Simulation summary

* CuGa2Ho3Mg3 (P-62m): r²SCAN mass density 6.59 g/cm3, signed distance to the hull of all other phases (positive above) -26 meV atom⁻¹, Fermi-level density of states 0.37 per eV per atom
* L12 ErPt3: PBE mass density 18.15 g/cm3, signed distance to the hull of all other phases (positive above) -134 meV atom⁻¹, Fermi-level density of states 0.80 per eV per atom
* GeOs (P2_13), NSP calculation: r²SCAN mass density 14.80 g/cm3, cohesive energy Ec 5.88 eV/atom
* gamma-HMnO2 (P2_1/c): r²SCAN+U mass density 4.22 g/cm3, signed distance to the hull of all other phases (positive above) 24 meV atom⁻¹ [experiment: density 4.3 g/cm³ (manganite, specific gravity)]
* MnRhO3 (Cc): r²SCAN+U mass density 6.55 g/cm3, signed distance to the hull of all other phases (positive above) 18 meV atom⁻¹, Fermi-level density of states 0.07 per eV per atom
* BaBiS2Te (C2): r²SCAN+rVV10 mass density 5.86 g/cm3, cohesive energy Ec 3.83 eV/atom, Fermi-level density of states 0.093 per eV per atom
* F6Mn2V (P4_2/mnm): r²SCAN+U mass density 3.91 g/cm3, signed distance to the hull of all other phases (positive above) 2 meV atom⁻¹
* ILa2Ni2 (P6_3/mmc): r²SCAN+rVV10 mass density 6.77 g/cm3, signed distance to the hull of all other phases (positive above) -61 meV atom⁻¹, cohesive energy Ec 4.72 eV/atom, Fermi-level density of states 0.84 per eV per atom